Calculated properties

- InBiS₂ (space group C2/m): TM near-Fermi-level density of states (DOS, window half-width ≈ 0.4 eV) 0.139 states/eV per atom
- Ti2NbMoN2 (space group P4mm): r2SCAN near-Fermi-level density of states (DOS, window half-width ≈ 0.4 eV) 0.504 states/eV per atom, highest Γ-point phonon frequency of the simulation cell 667.5 cm-1
- Sc₆As₂PSe₃ (space group C2/m): r²SCAN+D3(BJ) near-Fermi-level density of states (DOS, window half-width ≈ 0.4 eV) 0.391 states/eV per atom
- TiW₂N₃ (space group R32): optB88-vdW near-Fermi-level density of states (DOS, window half-width ≈ 0.4 eV) 0.335 states/eV per atom
- Mg2LaPd2 (space group Fmmm): HSE06 near-Fermi-level density of states (DOS, window half-width ≈ 0.4 eV) 0.428 states/eV per atom
- Ba3Sr5Pb16 (space group Pm): r2SCAN near-Fermi-level density of states (DOS, window half-width ≈ 0.4 eV) 0.408 states/eV per atom
- Ti₂Cr₃Mo (space group R3̄m): LDA near-Fermi-level density of states (DOS, window half-width ≈ 0.4 eV) 0.703 states/eV per atom, mixing enthalpy with respect to Fd3̄m TiCr₂ and Fd3̄m TiMo₂ 28.16 meV per atom
- Ag5Pt (space group Pmmm): HSE12s near-Fermi-level density of states (DOS, window half-width ≈ 0.4 eV) 0.241 states/eV per atom
- YPt₂Zn₃ (space group Cmmm): WC near-Fermi-level density of states (DOS, window half-width ≈ 0.4 eV) 0.457 states/eV per atom
- ZrNb₂ReS₈ (space group P3m1), +0.8% biaxial strain in the (0001) plane: HSE06+D3(BJ) near-Fermi-level density of states (DOS, window half-width ≈ 0.4 eV) 0.304 states/eV per atom, spin polarization near EF -33.55 %, largest atomic spin magnetic moment 0.531 μB, strain energy Es 1.911 meV per atom, mean biaxial stress (tension positive) 2.054 GPa
- WGe₂ (space group I4/mmm): vdW-DF3-opt1 near-Fermi-level density of states (DOS, window half-width ≈ 0.4 eV) 0.274 states/eV per atom
- TaWMo₂S₈ (space group P3m1): rVV10 near-Fermi-level density of states (DOS, window half-width ≈ 0.4 eV) 0.192 states/eV per atom
- Mg₄CuAl (space group I422): LAK near-Fermi-level density of states (DOS, window half-width ≈ 0.4 eV) 0.342 states/eV per atom
- Ta₁₀CoIr (space group C2/m): SCAN+rVV10 near-Fermi-level density of states (DOS, window half-width ≈ 0.4 eV) 0.694 states/eV per atom, spin polarization near EF 5.38 %, largest atomic spin magnetic moment 1.496 μB
- Ge₂Si₃C₂ (space group R3m), at 2 GPa: GFN1-xTB (tight binding) near-Fermi-level density of states (DOS, window half-width ≈ 0.4 eV) 0.138 states/eV per atom
- HfZr₅Ga₃N₃ (space group Cm): HSE06 near-Fermi-level density of states (DOS, window half-width ≈ 0.4 eV) 0.308 states/eV per atom, mixing enthalpy with respect to R3m Hf₂GaN and R3m Zr₂GaN 0.532 meV per atom
- Ag₂C (space group Fm3̄m): r²SCAN+rVV10 near-Fermi-level density of states (DOS, window half-width ≈ 0.4 eV) 0.520 states/eV per atom
- BaCaMo4O8 (space group Amm2), +2.4% uniaxial strain along [001]: r²SCAN+SOC near-Fermi-level density of states (DOS, window half-width ≈ 0.4 eV) 0.303 states/eV per atom, strain energy Es 5.660 meV per atom, uniaxial stress (tension positive) 6.317 GPa
- LiZn₂GaAl (space group F222): r2SCAN near-Fermi-level density of states (DOS, window half-width ≈ 0.4 eV) 0.365 states/eV per atom, highest Γ-point phonon frequency of the simulation cell 310.2 cm-1
- Ag₆TeSe₆ (space group R3̄m): PBEsol near-Fermi-level density of states (DOS, window half-width ≈ 0.4 eV) 0.423 states/eV per atom
- CaZn₂Ge₂ (space group Fmmm): PBEsol (remark: doubtful: it relaxed to a cell whose proportions differ from the given one's by over 8%) near-Fermi-level density of states (DOS, window half-width ≈ 0.4 eV) 0.302 states/eV per atom, highest Γ-point phonon frequency of the simulation cell 248.6 cm-1
- TaCo₃ (space group Fmmm): MGGAC near-Fermi-level density of states (DOS, window half-width ≈ 0.4 eV) 0.767 states/eV per atom, spin polarization near EF -59.33 %, largest atomic spin magnetic moment 1.380 μB
- Ta₂Nb₂Pt (space group Cm): r2SCAN near-Fermi-level density of states (DOS, window half-width ≈ 0.4 eV) 0.763 states/eV per atom, highest Γ-point phonon frequency of the simulation cell 237.2 cm-1, mixing enthalpy with respect to I4/m Ta₄Pt and I4/m Nb₄Pt -0.023 meV per atom
- CaZn2GaAl (space group C2): BEEF-vdW near-Fermi-level density of states (DOS, window half-width ≈ 0.4 eV) 0.356 states/eV per atom
- HfMoCN (space group P31m): PBEsol near-Fermi-level density of states (DOS, window half-width ≈ 0.4 eV) 0.437 states/eV per atom, Voigt–Reuss–Hill shear modulus 117.0 GPa, Young's modulus (Voigt–Reuss–Hill average) 305.8 GPa, c11 387.9 GPa, c12 219.6 GPa, c13 155.7 GPa
- V₆Mo₃Mn₂Cr (space group Cmmm): AM05 near-Fermi-level density of states (DOS, window half-width ≈ 0.4 eV) 0.703 states/eV per atom
- Nb₃MoS₈ (space group R3m), +1.5% biaxial strain in the (0001) plane: HSE06+D3(BJ) near-Fermi-level density of states (DOS, window half-width ≈ 0.4 eV) 0.453 states/eV per atom, strain energy Es 7.052 meV per atom, mean biaxial stress (tension positive) 4.110 GPa
- ordered Ba₀.₅Sr₀.₅Bi₅ (space group C2/m): vdW-DF3-opt2 near-Fermi-level density of states (DOS, window half-width ≈ 0.4 eV) 0.538 states/eV per atom
- TiAg₂ (space group P6/mmm): LDA (VWN) near-Fermi-level density of states (DOS, window half-width ≈ 0.4 eV) 0.830 states/eV per atom
- CrFe₅Pd₄ (space group Cmmm): PBEsol (remark: doubtful) near-Fermi-level density of states (DOS, window half-width ≈ 0.4 eV) 0.969 states/eV per atom, spin polarization near EF -31.60 %, Voigt–Reuss–Hill shear modulus 67.17 GPa, Young's modulus (Voigt–Reuss–Hill average) 180.4 GPa, highest Γ-point phonon frequency of the simulation cell 293.4 cm-1, largest atomic spin magnetic moment 2.453 μB
- Pd₃Ag (space group C2/m): HSEsol near-Fermi-level density of states (DOS, window half-width ≈ 0.4 eV) 0.841 states/eV per atom
- Sc₂NiAl₈ (space group P4/mmm): HSEsol near-Fermi-level density of states (DOS, window half-width ≈ 0.4 eV) 0.248 states/eV per atom